Task: estimate the r2SCAN meta-GGA result for near-interface V_O in a SiO$_{2}$/Si$_{3}$N$_{4}$ stack (z = 5.1 Å into a-SiO$_{2}$ (z = 0 at interface 1), bonding neighbors: 2 Si) (remark: one site in one model; includes a wider rearrangement of the stack; not converged with the cell's size; the same calculation in HSE06 missed its lab check).
Answer: (+2/0) charge transition level above the VBM of amorphous Si$_{3}$N$_{4}$ 0.44 eV

Q: What does r2SCAN+rVV10 give for the N atom adsorbed on pristine Si(100) in the p(2×2) buckled-dimer reconstruction (surface concentration 0.85E14 cm-2)?
A: The net charge of the adsorbed species by Bader partitioning is -2.18 e, the vacuum level shift upon adsorption is 0.04 eV and the modulus of the adsorbate's Hirshfeld-projected spin magnetic moment is 0.05 μ_B.

Task: estimate the DFT (PBEsol) result for wurtzite AlN with 33.3% Y on the cation sublattice (film orientation (0001), +1% biaxial strain, Al$_{32}$Y$_{16}$N$_{48}$ simulation cell, one quasi-random structure) (remark: not checked against measurements).
Answer: clamped static relative permittivity perpendicular to the c axis 11.04 and ε$_{33}$^S (static) 15.24

Q: What does TASK on r2SCAN geometries give for selenium-doped R3m InGaZnO$_{4}$ with a dopant concentration of 3.1×10²¹ cm⁻³ (6.25% of the oxygen sites) (crystal with Ga and Zn in separate layers, periodic array of neutral dopants, site beside 1 Ga and 3 Zn, at the undoped r2SCAN lattice, site symmetry 3m, no spin-orbit coupling) (remark: not checked against measurements; another form is close in energy, and other methods may prefer it)?
A: The conduction electron group velocity as a fraction of the undoped band's at the filling level for one electron per dopant atom, corrected for folding by the dopant superlattice is 0.99, the unfolded CB spectral weight at E$_{F}$ assuming 1 e⁻ per dopant is 83 %, the relative Se weight in conduction-band states at the one-electron-per-dopant filling level is 2.3 % and the site-projected conduction-band weight (replaced atom, before doping, at the level reached with one electron per dopant) is 2.4 %.

Q: What does LAK on r2SCAN geometries give for an O atom (bonded to 1 In and 3 Zn; 3.90 Å from the defect) at interstitial H (charge -1; as H on metal; nearest metals Zn at 1.7 Å, In at 1.9 Å, Zn at 2.6 Å, Zn at 2.8 Å and Zn at 3.2 Å) in amorphous oxide of In and Zn in the atomic ratio 1:3 (remark: such values missed their lab check; a learned potential made the glass; usually not the lowest form at this charge)?
A: The ¹⁷O quadrupolar coupling constant C_Q is 1.49 MHz.

Task: estimate the harmonic transition-state theory on optB88-vdW//rev-vdW-DF2 result for the reaction Ir(CH3C(O)CC(CH3)O)(acac)2* → Ir(acac)2* + CH3C(O)CC(CH3)O* on Ir(111) (acac: acetylacetonate) (remark: the same calculation in rev-vdW-DF2 missed its lab check on barriers).
Answer: log₁₀ of the forward rate constant k$_{f}$ (s⁻¹) at 200 °C 6.3, log₁₀ of the forward rate constant k$_{f}$ (s⁻¹) at 300 °C 7.6, log₁₀ of the forward rate constant k$_{f}$ (s⁻¹) at 400 °C 8.4 and log10 of the reverse rate constant in s⁻¹ at 300 °C, per site at unit coverages 2.7

Task: estimate the optB88-vdW//rev-vdW-DF2 result for the reaction SiHBr2* → SiBr2* + H* on Si-terminated ZrSi2(021) (axes c < a < b) (remark: the same calculation in rev-vdW-DF2 missed its lab check).
Answer: forward activation barrier from the adsorbed reactant 0.43 eV

Task: estimate the r2SCAN-D4/SMD//B3LYP-D4 result for the aqueous cleavage of the Si-C bond of SiF3-CH2SiH3 (a cluster model of SiC or SiCO) by acid hydrolysis with H3O⁺ (3 further explicit waters, etchant at 1 mol/L, associative path) (remark: this method missed its lab check; the change with temperature is unreliable; probably too high, as the hydronium must stay beside the bond).
Answer: common logarithm of the transition-state theory (TST) rate per bond per second in 1 molar etchant at 80 °C -13.4 and common logarithm of the transition-state theory (TST) rate per bond per second in 1 molar etchant at 160 °C -10.6

Task: estimate the transition-state theory on ωB97M-V//r2SCAN+rVV10 result for the reaction O-H* + SiMe3(NEt2) → O-SiMe3* + HNEt2 (SiMe3(NEt2) = (diethylamino)trimethylsilane) on amorphous HfO2 with 6.7 OH per nm² (1.19 nm² cell, gas at 10 Pa) (remark: r2SCAN+rVV10 missed its lab check on sticking probabilities; one patch of a glass that a learned potential made; the saddle covers only part of the step).
Answer: Arrhenius parameter E$_{a}$ for the rate constant from the adsorbed state at 250 °C 0.87 eV, lg(k/s⁻¹) for the reaction starting from the adsorbed state, 250 °C 2.6, log10(k_−1/s⁻¹) for the reverse step at 250 °C -1.2 and decadic logarithm of the reaction probability per incident molecule at 250 °C -6.5

Q: What does HSE06 at r2SCAN's lattice give for a pair made of C on the Si site and C on the Si site in 4H-CSi (4H polytype, charge +2, C1 symmetry, local vibrational mode: the highest of 4 found about its light atoms, mainly a stretch of C-C) (remark: the structure may be metastable in r2SCAN; the structure changed as it relaxed; further local modes may be missing)?
A: The harmonic wavenumber is 1177 cm⁻¹.

Task: estimate the RPBE result for Ru substituted for Al at the (211) twin boundary of θ-phase CuAl$_{2}$ (1 solute atom per 0.74 nm²) (remark: not checked against measurements).
Answer: Rice-Wang ΔW$_{sep}$ per solute, most favorable free-surface site on either side of the fracture (< 0 embrittling) 0.25 eV

Q: What does r2SCAN meta-GGA give for W solute in CTa (Fm-3m) (rich conditions defined by equilibrium with the elemental solids or by vacancy formation energies falling to zero, other intermetallic or compound phases disregarded) (remark: not checked against measurements)?
A: The activation energy for interstitial diffusion at equilibrium under Ta-rich conditions, referenced to the most stable site is 11.10 eV and the activation energy for interstitial diffusion at equilibrium under C-rich conditions, referenced to the most stable site is 11.73 eV.